{"formula": "SnCaLiN", "sg": "I4mm, tetragonal", "xc": "r2SCAN+rVV10", "density [g/cm³]": 4.33, "energy above competing phases [meV/atom]": -4, "cohesive energy [eV/atom]": 3.74, "states at Fermi level [per eV per atom]": 0.22}
{"formula": "Sn2PbIn3RhNi5", "sg": "Pmm2, orthorhombic", "xc": "r2SCAN", "energy of formation [eV/atom]": -0.19}
{"formula": "ZnNd3N", "sg": "Pm-3m, cubic", "xc": "r2SCAN", "volume [Å³/atom]": 24.6}
{"formula": "C4H4N2S2", "sg": "P21/c, monoclinic", "case": "(031)-oriented surface", "xc": "r2SCAN+rVV10", "surface energy [J/m2]": 0.23}
{"formula": "ScTlS2", "sg": "R-3m, rhombohedral", "xc": "r2SCAN", "electrons' distance to the next band at their edge [eV]": 0.39, "holes' least distance to the next band, among the states near their edge [eV]": 0.90, "hole mass in the lightest direction [mₑ]": 0.17, "hole mass in the heaviest direction [mₑ]": 0.80, "distance from the holes' edge to the other spin's [eV]": 0.00, "holes' distance to the next band at their edge [eV]": 0.99}
{"formula": "Ca6GeO8", "sg": "Fm-3m, cubic", "case": "(100)-oriented surface", "xc": "r2SCAN", "remark": "with the H2O split", "adsorption energy of H2O on a metal or metalloid ion [eV]": -1.04, "adsorption energy of H2O on a metal or metalloid ion less that of NH3 [eV]": -0.43}
{"formula": "TaGe2", "sg": "P6222", "case": "(10-10) surface", "xc": "r2SCAN", "work function [eV]": 4.27}
{"formula": "VY2O5", "sg": "C2/c, monoclinic", "xc": "r2SCAN+U", "volume [Å³/atom]": 14.0}
{"formula": "Pt2La2O7", "sg": "Fd-3m, cubic", "case": "(211)-oriented surface", "xc": "r2SCAN", "work function [eV]": 4.85}
{"formula": "Ga3Mg5Li", "sg": "P63/mcm, hexagonal", "xc": "r2SCAN", "volume [Å³/atom]": 19.2}
{"formula": "Cu2Mg4Ca", "sg": "P42/mnm, tetragonal", "xc": "r2SCAN", "mean energy of a set of vacancies [eV]": 1.16}
{"formula": "Mo3Mn2O8", "sg": "P63mc, hexagonal", "xc": "HSE06, on the structure from r2SCAN, of the electrons alone, at long wavelengths", "birefringence": 0.481, "refractive index": 2.441}
{"formula": "brunogeierite (Fe2GeO4)", "case": "u: Fe 3", "xc": "r2SCAN+U with 3 eV on Fe", "overpotential of oxygen evolution [V]": 0.77, "free energy of the step from OH to O [eV]": 2.00, "free energy of adsorbed OH [eV]": 0.45}
{"formula": "Pa3Ba5Te12", "sg": "P-62m, hexagonal", "xc": "r2SCAN", "remark": "the magnetic order is undecided", "net moment [μB/atom]": 0.05}
{"formula": "FeLaTeO6", "sg": "P-31c, trigonal", "xc": "r2SCAN", "shear modulus [GPa]": 55, "Young's modulus [GPa]": 146}
{"formula": "Ti2ScN2", "sg": "C2/m, monoclinic", "case": "(20-1)-oriented surface", "xc": "r2SCAN", "surface energy [J/m2]": 2.13}
{"formula": "BiSc7Al24N32", "sg": "Cm", "case": "no spin", "xc": "r2SCANh", "density [g/cm³]": 3.66}
{"formula": "In8NiMg7F40", "sg": "P-1, triclinic", "xc": "r2SCAN", "bulk modulus [GPa]": 94}
{"formula": "AlMn5", "sg": "Cmmm, orthorhombic", "xc": "r2SCAN", "volume [Å³/atom]": 13.8}
{"formula": "Cu2CeGe2", "sg": "I4/mmm, tetragonal", "case": "(103)-oriented surface", "xc": "r2SCAN", "adsorption energy of H2O by r2SCAN [eV]": -0.71, "adsorption energy of NH3 by r2SCAN [eV]": -0.88, "adsorption energy of H2O less that of NH3 by r2SCAN [eV]": 0.17}
{"formula": "Hf2TiN", "sg": "C2221", "xc": "r2SCAN", "net moment [μB/atom]": 0.00}
{"formula": "CdCa2S3", "sg": "Fdd2, orthorhombic", "case": "(010)-oriented surface", "xc": "r2SCAN", "ionization energy [eV]": 5.77}
{"formula": "InCdAgS3", "sg": "Cc, monoclinic", "xc": "HSE06+D3", "calculated band gap [eV]": 1.76}
{"formula": "Co3Fe2Ge", "sg": "P-3m1, trigonal", "xc": "r2SCAN", "density [g/cm³]": 8.62, "energy above competing phases [meV/atom]": 5, "cohesive energy [eV/atom]": 4.77, "states at Fermi level [per eV per atom]": 0.17}
{"formula": "Pt7MnGe2", "sg": "I4/mmm, tetragonal", "xc": "r2SCAN", "calculated band gap [eV]": 0.00}
{"formula": "ScNi6Ge4", "sg": "R-3m", "case": "(11-26) surface", "xc": "r2SCAN", "work function [eV]": 4.43}
{"formula": "ordered In0.875Ga0.125Sb", "sg": "F-43m, cubic", "xc": "HSE06 with spin-orbit coupling", "band gap by HSE06 with spin-orbit coupling [eV]": 0.19, "inversion energy by HSE06 (negative if inverted) [eV]": 0.19}
{"formula": "AuAg3O2", "sg": "R-3m, rhombohedral", "xc": "r2SCAN", "net moment [μB/atom]": 0.00}
{"formula": "AgZn2BO4", "sg": "I-42m", "xc": "HSE06", "complexity factor of the electrons in HSE06": 1, "electron mass in HSE06, in the lightest direction [mₑ]": 0.33, "electron mass in HSE06, in the heaviest direction [mₑ]": 0.35, "assured complexity factor of the electrons in HSE06": 1, "assured density-of-states mass of the electrons in HSE06 [mₑ]": 0.33, "least vertical distance from the electrons' band to the next, near its edge, in HSE06, up to 5 eV [eV]": 4.63}
{"formula": "In3AsO7", "sg": "Cmcm, orthorhombic", "xc": "r2SCAN+rVV10", "energy of formation [eV/atom]": -1.76}
{"formula": "ZrCa3O5", "sg": "I4/mcm, tetragonal", "case": "(100)-oriented surface", "xc": "band alignment in G0W0 (on r2SCAN's bands)", "remark": "a learned potential puts a cut that couldn't be used 0.19 J/m² lower; the crystal distorts in a learned potential", "ionisation energy by G0W0 at the most stable face [eV]": 3.99, "electron affinity by G0W0 at the most stable face [eV]": -0.60}
{"formula": "PdRh2Se4", "sg": "Fd-3m", "xc": "r2SCAN", "bulk modulus [GPa]": 108}